Computed values

formula & space group & system & theory & remark & result \\
\hline
Ruddlesden-Popper Al2Gd2SrO7 & - & neutral O vacancy (site 1 of 3), 48 atoms per supercell & r2SCAN meta-GGA & - & cell spin magnetic moment 56 μB; largest local spin magnetic moment μ_spin 6.919 μB \\
HfZr2TiS8 & Cm & neutral S vacancy (site 6 of 8), 24-atom cell, from the pure elements & rVV10 & - & E_f 3.83 eV \\
trigonal HgCd5SeTe5 & P3m1, no. 156 & Sb substitutional on Hg, 1/4 substitution & MACE-MPA-0+D3(BJ) (machine-learned potential) & - & energy of substitution 1.42 eV \\
tetragonal CaMg4Ag2 intermetallic & P42/mnm, no. 136 & neutral N interstitial, 28 atoms per supercell & HSE03 & - & D(E) averaged from about 0.4 eV below to about 0.4 eV above E_F 0.341 states/eV per atom \\
hexagonal Ta2WN3 (tantalum tungsten nitride) & P-6m2, no. 187 & (11-20) surface, 8.7 Å thick & HSE06 hybrid DFT & doubtful: it includes the strain energy of another functional's geometry & surface formation energy 2.65 J/m² \\
trigonal ordered Hg0.25Zn0.75Se0.75Te0.25 & P3m1, no. 156 & Bi substitutional on Te, 1/4 substitution & r2SCAN meta-GGA & - & energy of substitution 0.95 eV \\
cubic Cs2InCrBr6 (cesium indium chromium bromide) & Fm-3m, no. 225 & neutral Br vacancy, 30 atoms per supercell & r2SCAN meta-GGA & not the ground state & cell spin magnetic moment 10 μB; largest local spin magnetic moment μ_spin 3.663 μB \\
LaAgOSe & P4/nmm & (100) surface, 8.2 Å film & DFT (PBEsol) & - & surface formation energy 0.86 J/m² \\
orthorhombic Y4Sb3S & Cmmm, no. 65 & neutral Sb vacancy (site 1 of 2), 32-atom cell, chemical potentials of the pure elements & DFT (PBEsol) & - & E_f 3.16 eV \\
V2MoMn intermetallic & - & slab model of the (110) surface, thickness ≈ 8 Å, Hf substituted for the outermost Mn & PBEsol+DMFT & - & maximum PM-phase persistent d-shell moment 0.340 μB; max. instantaneous d moment 1.956 μB; quasiparticle mass renormalization 1.217 \\
WRh3Al2 & P4/mmm & - & HSEsol & - & computed electronic band gap 0.00 eV \\
trigonal RbLiPbCl6 (rubidium lithium lead chloride) & P312, no. 149 & (11-20) surface, 9.9 Å thick & PET-MAD-S 1.6 (machine-learned potential) & - & surface formation energy 0.24 J/m² \\